We ran r2SCAN on monoclinic ordered Sn<sub>1.5</sub>Si<sub>1.5</sub>N<sub>4</sub> (space group Pm, no. 6) and found that its formation energy referenced to the P63/m phases of Si<sub>3</sub>N<sub>4</sub> and Sn<sub>3</sub>N<sub>4</sub> is 132.4 meV/atom.